{"compound": "Nb at the [11̄0] Σ19 (116) symmetric tilt grain boundary in bcc Mo", "system": "one solute atom per 0.61 nm²", "method": "DFT-PBEsol", "remark": "only its sign in r2SCAN was checked against measurements", "Rice-Wang change in the work of separation per solute atom (negative if embrittling) (solute at its most stable site on either fracture surface) [eV]": 0.26}
{"compound": "(113) twin boundary of C54 TiSi₂ with an interstitial F atom", "system": "one solute atom per 0.72 nm², with a the shortest axis and c the longest", "method": "RPBE", "remark": "not checked against measurements; the fracture surfaces are metastable", "Rice-Wang change in the work of separation per solute atom (negative if embrittling) (solute at its most stable site on either fracture surface) [eV]": -3.05}
{"compound": "Ag-doped Σ9 (114)[11̄0] symmetric tilt grain boundary of fcc Cu", "system": "one solute atom per 1.08 nm²", "method": "DFT-r2SCAN", "remark": "only its sign was checked against measurements", "Rice-Wang change in the work of separation per solute atom (negative if embrittling) (solute left where the cleavage finds it) [eV]": -0.15, "change in the work of separation per area (solute left where the cleavage finds it) [J/m²]": -0.02}
{"compound": "Cl substituting for Al at the metastable form of the coincidence interface of NiAl(110) with N-terminated wurtzite AlN(000-1)", "system": "one solute atom per 0.93 nm², matched at 8:11 surface cells, rotated by 12.4°, AlN strained by 3.7% and -2.7%", "method": "DFT-r2SCAN", "remark": "this method missed its lab check; an idealized interface, with no sites tried inside the AlN; the clean interface may be only metastable; the conductor would break within itself first; the fracture surfaces are metastable", "Rice-Wang change in the work of separation per solute atom (negative if embrittling) (solute on the NiAl fracture surface) [eV]": -2.86, "change in the work of separation per area (solute on the NiAl fracture surface) [J/m²]": -0.49}
{"compound": "nitrogen at the coincidence-lattice interface between the (001) faces of Mo and TiN", "system": "one solute atom per 0.79 nm², matched at 8:9 surface cells, rotated by 45°, TiN strained by -0.7% and -0.7%", "method": "RPBE", "remark": "the same calculation in r2SCAN missed its lab check; an idealized interface, with no sites tried inside the TiN", "Rice-Wang change in the work of separation per solute atom (negative if embrittling) (solute on the Mo fracture surface) [eV]": -1.11}
{"compound": "P substituting for Si at the Σ9 (221)[1-10] symmetric tilt grain boundary in fluorite CoSi2", "system": "one solute atom per 1.27 nm²", "method": "DFT-PBEsol", "remark": "not checked against measurements", "Rice-Wang change in the work of separation per solute atom (negative if embrittling) (solute at its most stable site on either fracture surface) [eV]": -0.45}
{"compound": "interstitial O at the coincidence interface of B20 CoSi(001) with bcc Ta(110)", "system": "one solute atom per 1.15 nm², matched at 6:15 surface cells, rotated by 1°, Ta strained by 2.7% and -3.2%", "method": "DFT-PBEsol", "remark": "the same calculation in r2SCAN missed its lab check; an idealized interface, with no sites tried inside the Ta; the interface was relaxed in a higher electronic state; the conductor would break within itself first", "Rice-Wang change in the work of separation per solute atom (negative if embrittling) (solute on the CoSi fracture surface) [eV]": 1.14}
{"compound": "O at the Σ5 (210)[001] symmetric tilt grain boundary in fcc Rh", "system": "one solute atom per 0.81 nm²", "method": "RPBE", "remark": "only its sign in r2SCAN was checked against measurements", "Rice-Wang change in the work of separation per solute atom (negative if embrittling) (solute at its most stable site on either fracture surface) [eV]": -2.01}
{"compound": "P at the (112̄4)[11̄00] symmetric tilt grain boundary of hcp Ru", "system": "one solute atom per 0.65 nm²", "method": "DFT-r2SCAN", "remark": "only its sign was checked against measurements; the host has moments that may be an artifact", "Rice-Wang change in the work of separation per solute atom (negative if embrittling) (solute at its most stable site on either fracture surface) [eV]": -1.20, "change in the work of separation per area (solute at its most stable site on either fracture surface) [J/m²]": -0.30}
{"compound": "interfacial Cl in the Rh(111)/Ti-TiN(111) coincidence interface (Ti-terminated TiN)", "system": "one solute atom per 1.00 nm², matched at 16:13 surface cells, rotated by 13.9°, TiN strained by -0.4% and -0.4%", "method": "DFT-PBEsol", "remark": "the same calculation in r2SCAN missed its lab check; an idealized interface, with no sites tried inside the TiN; the conductor would break within itself first", "Rice-Wang change in the work of separation per solute atom (negative if embrittling) (solute on the Rh fracture surface) [eV]": -4.02}
{"compound": "Co-for-Cu substitution at the (101)[010] symmetric tilt grain boundary in the θ phase CuAl₂", "system": "one solute atom per 0.92 nm²", "method": "RPBE", "remark": "not checked against measurements; a lower structure of the clean boundary exists", "Rice-Wang change in the work of separation per solute atom (negative if embrittling) (solute at its most stable site on either fracture surface) [eV]": 0.18}
{"compound": "Cu at the coincidence interface of Rh(111) with O-terminated α-quartz SiO2(0001)", "system": "one solute atom per 0.81 nm², matched at 13:4 surface cells, rotated by 13.9°, SiO2 strained by -1.5% and -1.5%", "method": "DFT-r2SCAN", "remark": "this method missed its lab check; an idealized interface, with no sites tried inside the SiO2; the host has moments that may be an artifact; the fracture surfaces are metastable; the bare oxygen-rich face may have a lower form", "Rice-Wang change in the work of separation per solute atom (negative if embrittling) (solute on the Rh fracture surface) [eV]": -0.53, "change in the work of separation per area (solute on the Rh fracture surface) [J/m²]": -0.10}
{"compound": "arsenic substituted for silicon at the coincidence interface between silicon-terminated CoSi₂(111) and nitrogen-terminated WC-structured TaN(0001)", "system": "one solute atom per 0.86 nm², matched at 7:12 surface cells, rotated by 10.9°, TaN strained by -2.2% and -2.2%", "method": "RPBE", "remark": "the same calculation in r2SCAN missed its lab check; an idealized interface, with no sites tried inside the TaN; a lower structure may exist; the clean interface may be only metastable; the conductor would break within itself first; the fracture surfaces are metastable", "Rice-Wang change in the work of separation per solute atom (negative if embrittling) (solute on the CoSi2 fracture surface) [eV]": -1.07}
{"compound": "Ir(S) Σ11 (113)/[11̄0] symmetric tilt grain boundary, fcc Ir host with S at the boundary", "system": "one solute atom per 0.86 nm²", "method": "DFT-PBEsol", "remark": "only its sign in r2SCAN was checked against measurements", "Rice-Wang change in the work of separation per solute atom (negative if embrittling) (solute at its most stable site on either fracture surface) [eV]": -3.93}
{"compound": "tungsten at the coincidence-lattice interface between Ru(0001) and the Si-terminated (111) face of cubic 3C-SiC", "system": "one solute atom per 0.76 nm², matched at 4:3 surface cells, rotated by 30°, SiC strained by 1.4% and 1.4%", "method": "DFT-r2SCAN", "remark": "this method missed its lab check; an idealized interface, with no sites tried inside the SiC; includes a transfer of charge that parted faces wouldn't have", "Rice-Wang change in the work of separation per solute atom (negative if embrittling) (solute on the SiC fracture surface) [eV]": 2.89, "change in the work of separation per area (solute on the SiC fracture surface) [J/m²]": 0.61}